Calculated properties

Crystal	System	Method	Remark	Result
pair of neutral Cr and Cs atoms in vacuum	lowest electronic state found, classical scattering by the repulsive part of the potential, by centre-of-mass energy	scalar-relativistic ωB97M-V	not checked against measurements	momentum-transfer cross section at 100 eV 4.68 Å²; momentum-transfer cross section at 300 eV 2.87 Å²; momentum-transfer cross section at 1000 eV 1.50 Å²; momentum-transfer cross section at 3000 eV 0.784 Å²
pair of neutral Se and Bi atoms in vacuum	lowest electronic state found, classical scattering by the repulsive part of the potential, by centre-of-mass energy	scalar-relativistic LDA	not checked against measurements	momentum-transfer cross section at 100 eV 5.24 Å²; momentum-transfer cross section at 300 eV 3.38 Å²; momentum-transfer cross section at 1000 eV 1.93 Å²; momentum-transfer cross section at 3000 eV 1.05 Å²
pair of neutral In and Lu atoms in vacuum	lowest electronic state found, classical scattering by the repulsive part of the potential, by centre-of-mass energy	scalar-relativistic MP2	not checked against measurements	momentum-transfer cross section at 100 eV 5.39 Å²
an isolated pair of neutral Se and Hg atoms	lowest electronic state found, classical scattering by the repulsive part of the potential, by centre-of-mass energy	scalar-relativistic CCSD(T)	not checked against measurements	momentum-transfer cross section at 100 eV 4.95 Å²; momentum-transfer cross section at 300 eV 3.25 Å²; momentum-transfer cross section at 1000 eV 1.87 Å²; momentum-transfer cross section at 3000 eV 1.02 Å²
pair of neutral Si and Mo atoms in vacuum	lowest electronic state found, classical scattering by the repulsive part of the potential, by centre-of-mass energy	scalar-relativistic ωB97M-V	not checked against measurements	momentum-transfer cross section at 100 eV 3.75 Å²; momentum-transfer cross section at 300 eV 2.25 Å²; momentum-transfer cross section at 1000 eV 1.10 Å²; momentum-transfer cross section at 3000 eV 0.525 Å²
pair of neutral N and Pd atoms in vacuum	lowest electronic state found, classical scattering by the repulsive part of the potential, by centre-of-mass energy	scalar-relativistic MP2	not checked against measurements	momentum-transfer cross section at 100 eV 2.46 Å²; momentum-transfer cross section at 300 eV 1.51 Å²; momentum-transfer cross section at 1000 eV 0.773 Å²; momentum-transfer cross section at 3000 eV 0.346 Å²
pair of neutral Cu and In atoms in vacuum	lowest electronic state found, classical scattering by the repulsive part of the potential, by centre-of-mass energy	scalar-relativistic PBE0	not checked against measurements	momentum-transfer cross section at 100 eV 4.38 Å²; momentum-transfer cross section at 300 eV 2.79 Å²; momentum-transfer cross section at 1000 eV 1.50 Å²; momentum-transfer cross section at 3000 eV 0.803 Å²
an isolated pair of neutral H and Ar atoms	lowest electronic state found, classical scattering by the repulsive part of the potential, by centre-of-mass energy	scalar-relativistic LDA	not checked against measurements	momentum-transfer cross section at 100 eV 0.792 Å²; momentum-transfer cross section at 300 eV 0.325 Å²; momentum-transfer cross section at 1000 eV 0.0903 Å²; momentum-transfer cross section at 3000 eV 0.0234 Å²
pair of neutral Te and Os atoms in vacuum	lowest electronic state found, classical scattering by the repulsive part of the potential, by centre-of-mass energy	scalar-relativistic ωB97M-V	not checked against measurements	momentum-transfer cross section at 100 eV 5.71 Å²; momentum-transfer cross section at 300 eV 3.76 Å²; momentum-transfer cross section at 1000 eV 2.16 Å²; momentum-transfer cross section at 3000 eV 1.22 Å²
pair of neutral Nb and Xe atoms in vacuum	lowest electronic state found, classical scattering by the repulsive part of the potential, by centre-of-mass energy	scalar-relativistic Hartree-Fock	not checked against measurements	momentum-transfer cross section at 100 eV 6.03 Å²; momentum-transfer cross section at 300 eV 3.69 Å²; momentum-transfer cross section at 1000 eV 1.96 Å²; momentum-transfer cross section at 3000 eV 1.05 Å²
pair of neutral Be and Cr atoms in vacuum	lowest electronic state found, classical scattering by the repulsive part of the potential, by centre-of-mass energy	scalar-relativistic ωB97M-V	not checked against measurements	momentum-transfer cross section at 100 eV 1.69 Å²; momentum-transfer cross section at 300 eV 0.893 Å²; momentum-transfer cross section at 1000 eV 0.364 Å²; momentum-transfer cross section at 3000 eV 0.141 Å²
an isolated pair of neutral Zn and Bi atoms	lowest electronic state found, classical scattering by the repulsive part of the potential, by centre-of-mass energy	scalar-relativistic Hartree-Fock	not checked against measurements	momentum-transfer cross section at 100 eV 4.87 Å²; momentum-transfer cross section at 300 eV 3.15 Å²; momentum-transfer cross section at 1000 eV 1.79 Å²; momentum-transfer cross section at 3000 eV 0.984 Å²